a-HfO₂ with a surface OH coverage of 6.7 per nm², HfCl4 adsorbed on a full inhibitor layer of 1,2,4-triazole (bound by triazole + OH* → C2H2N3* + H2O; 4.2 per nm²), supercell area of 1.19 nm²
functional: r2SCAN+rVV10
remark: one patch of a glass that a learned potential made
shortest distance from the molecule's Hf to an inhibitor's N: 2.35 Å
height of the precursor's Hf above the undisturbed layer's top heavy atom: 1.2 Å
net Bader charge of the adsorbed molecule: -0.06 e